When subsurface O (interstitial) at stepped Ir(211) (most favorable subsurface site in the 2.15–4.3 Å depth range for the most weakly adsorbed atom at a coverage of 9.6 O atoms per nm² (7 per supercell), the rest left on the surface) is calculated with rev-vdW-DF2 (remark: this method missed its lab check on pure metals), the E − E(O on surface) is 2.97 eV.